| crystal | case | method | remark | lower limit of log10 of the uptake rate on TiN(100) over that on SiO2 (150 °C) | lower limit of log10 of the uptake rate on TiN(100) over that on SiO2 (250 °C) | lower limit of log10 of the uptake rate on TiN(100) over that on SiO2 (350 °C) | upper limit of log10 of the uptake rate on TiN(100) over that on SiO2 (150 °C) | upper limit of log10 of the uptake rate on TiN(100) over that on SiO2 (250 °C) | upper limit of log10 of the uptake rate on TiN(100) over that on SiO2 (350 °C) |
|---|---|---|---|---|---|---|---|---|---|
| bare TiN(100) versus amorphous SiO2 with 4.1 OH per nm² | initial uptake of bis(ethylbenzene)molybdenum after the inhibitor pyridine (100 Pa; a layer with a one-molecule gap in each cell wherever it stays), precursor at 10 Pa | transition-state theory on r2SCAN+rVV10 (no better than guessing on published processes) | this method missed its lab check on sticking probabilities; first steps on ideal surfaces, not a film's selectivity; one patch of a glass that a learned potential made; the limits are for a further step that takes 1 s or no time; the slab has a lower form; this approach missed its lab check on selectivity; uptake on SiO2 is rough; uptake on TiN(100) is rough | -16.4 | -13.3 | -11.1 | -14.9 | -9.4 | -5.7 |